Al8Ga8Cu7Co (F-43m) was studied in DFT (r2SCAN), where its heat of formation equals -0.17 eV/atom. SnGe2Si5 (R-3m) was studied in DFT (r2SCAN), where its heat of formation equals 0.08 eV/atom. Within PBE0, CsLuZnF6 (Pnma) is found to have a heat of formation of -3.40 eV/atom. Within DFT (r2SCAN), CuPt2Ba (R-3m) is found to have a heat of formation of -0.56 eV/atom. SnNiMn (F-43m) was studied in DFT (r2SCAN), where its heat of formation equals -0.20 eV/atom. Hg2Ag2AsI3 (P-4m2) was studied in DFT (r2SCAN), where its heat of formation equals -0.22 eV/atom. AlGa2Pd2 (P-3m1) was studied in DFT (r2SCAN), where its heat of formation equals -0.64 eV/atom. YZr2N3 (P4/nmm) was studied in DFT (r2SCAN), where its heat of formation equals -1.92 eV/atom. Within DFT (r2SCAN), Hf6NbN7 (R3m) is found to have a heat of formation of -1.80 eV/atom. anti-post-perovskite V3PN was studied in DFT (PBEsol), where its heat of formation equals -1.09 eV/atom. Measurements on YbF2 (Fm-3m) find a formation enthalpy of -1184 kJ/mol (298 K). ytterbium(II) fluoride (Fm-3m) was studied in DFT (r2SCAN), where its heat of formation equals -4.03 eV/atom. SnBi3Sb6 (R-3m) was studied in r2SCAN+rVV10, where its heat of formation equals 0.00 eV/atom. Within r2SCAN+rVV10, MoB4 (R-3m) is found to have a heat of formation of -0.23 eV/atom. nitrogen trifluoride (R3m) was studied in r2SCAN+rVV10, where its heat of formation equals -0.56 eV/atom. yttrium niobate (P2/c) was studied in r2SCAN+rVV10, where its heat of formation equals -3.52 eV/atom. Ag3GeS4 (I-42m) was studied in r2SCAN+rVV10, where its heat of formation equals -0.21 eV/atom. Within DFT (r2SCAN), Ti2La2O5S2 (I4/mmm) is found to have a heat of formation of -3.19 eV/atom. Within r2SCAN+D4, MoW6 (R-3m) is found to have a heat of formation of 0.00 eV/atom. Within r2SCAN+rVV10, LaSr3Ge4O12 (Im-3m) is found to have a heat of formation of -2.57 eV/atom. MgAs2Te2Se2 (R-3m) was studied in r2SCAN+rVV10, where its heat of formation equals -0.42 eV/atom. Within DFT (r2SCAN), GaAlO3 (R32) is found to have a heat of formation of -2.68 eV/atom. Measurements on CdMg (B19, Pmma) find a formation enthalpy of -16.3 kJ/mol. CdMg (Cmmm) was studied in DFT (r2SCAN), where its heat of formation equals -0.10 eV/atom. CsNd2Br7 (Cmc21) was studied in DFT (r2SCAN), where its heat of formation equals -2.18 eV/atom. As measured, Ga2Se3 (phase not stated) has a formation enthalpy of -406 kJ/mol (298 K, emf cell). Within vdW-DF-cx, orthorhombic Ga2Se3 (Imm2) is found to have a heat of formation of -0.54 eV/atom. Cu4MgLi7Ge4 (P-43m) was studied in DFT (PBEsol), where its heat of formation equals -0.32 eV/atom. Within r2SCAN+U, MoAl2O6 (P42/mnm) is found to have a heat of formation of -2.70 eV/atom. Within DFT (r2SCAN), Al2HfSi (I4/mmm) is found to have a heat of formation of -0.40 eV/atom. Within DFT (r2SCAN), Cu3Nb4ZrSc (P4/nmm) is found to have a heat of formation of -0.10 eV/atom. Sn2Mg3 (R-3c) was studied in DFT (r2SCAN), where its heat of formation equals -0.15 eV/atom. delafossite silver cobalt oxide (R-3m) was studied in r2SCAN+U, where its heat of formation equals -0.94 eV/atom. Within DFT (r2SCAN), PtCo6TiHf6CaSb7As (R3m) is found to have a heat of formation of -0.79 eV/atom. TlSrHfTaO6 (P4/nmm) was studied in DFT (r2SCAN), where its heat of formation equals -3.08 eV/atom.